{"formula": "gas-phase dissociative ionization e⁻ + MoO2Cl2(OMe2) → MoOCl2(OMe2) + O⁺ + 2 e⁻", "xc": "PBE0-D3(BJ)//ωB97X-D3(BJ)", "remark": "not checked against measurements", "thermochemical threshold energy at 0 K [eV]": 19.29}
{"formula": "ruthenium silicide RuSi", "sg": "Pm-3m, no. 221", "case": "Cl diffusing interstitially", "xc": "r²SCAN", "remark": "not checked against measurements; the small cell strains the interstitial, raising its energy; the small cell strains the saddle, raising its energy", "migration barrier for diffusion in three dimensions (without zero-point energy) [eV]": 0.80, "migration barrier for diffusion in three dimensions (with zero-point energy) [eV]": 0.80}
{"formula": "decomposition of surface-bound N(CH3)2 to surface-bound CH3NCH2 and hydrogen adatom on Ru(0001)", "xc": "harmonic transition-state theory on RPBE//rev-vdW-DF2", "log10 of the forward rate constant in s⁻¹ (200 °C)": 9.1, "log10 of the forward rate constant in s⁻¹ (300 °C)": 9.8, "log10 of the forward rate constant in s⁻¹ (400 °C)": 10.3, "log10 of the backward rate constant in s⁻¹ (300 °C, per site at unit coverages)": 6.5}
{"formula": "amorphous Al2O3 with 7.2 OH per nm²", "case": "surface Al atom (bonded to 5 O, and to N of the adsorbate; 2.0 Å below the adsorbate-free surface's top heavy atom) beside intact adsorbed N2H4, coverage 0.90 per nm²", "xc": "PBEsol ΔSCF on r2SCAN+rVV10 geometries", "remark": "one small patch, and a learned potential made the glass; the surface is metastable, as it has a lower form", "core-level Al 2p3/2 binding-energy shift (relative to the substrate's own line) [eV]": 0.62}